Crystal & Space group & Functional & Remark & In$_2$Ga$_3$As$_4$Sb–In$_2$Al$_3$As$_4$Sb mixing energy (Imm2 endmembers as reference) [meV per atom] \\
\hline
In2Al2GaAs4Sb & Imm2 & B1WC & doubtful: it includes the strain energy of another functional's geometry & -5.28 \\
In$_2$AlGa$_2$As$_4$Sb & No. 8 & HSE06 & - & -1.965 \\